Calculated properties

Calculations on adsorbed CO on Ni/Si-terminated NiSi(111) with RPBE//rev-vdW-DF2 (remark: the same calculation in rev-vdW-DF2 missed its lab check on binding energies) yield a ΔG_ads (harmonic approximation, 200 °C, 10 Pa) of 0.49 eV, a ΔG_ads (harmonic approximation, 300 °C, 10 Pa) of 0.72 eV and a ΔG_ads (harmonic approximation, 400 °C, 10 Pa) of 0.95 eV.

Calculations on an O atom (bonded to 3 Ga; 3.06 Å from the defect) at an O vacancy (charge 0; the missing O was bonded to 2 In and 1 Zn; nearest metals Zn at 1.6 Å, In at 1.9 Å, In at 1.9 Å, Ga at 3.3 Å and Zn at 3.6 Å) in amorphous InGaZnO4 (cooled at 3 K/ps) with r2SCAN meta-GGA (remark: such values missed their lab check; a learned potential made the glass) yield an oxygen-17 quadrupolar coupling C_Q of 4.90 MHz and an electric-field-gradient (EFG) asymmetry η of 0.31.